Sc3HfAs4 (space group Cmmm, No. 65) by r²SCAN → average QTAIM atomic volume of Sc 11.0 Å^3, average QTAIM atomic volume of Hf 14.1 Å^3, average QTAIM atomic volume of As 28.6 Å^3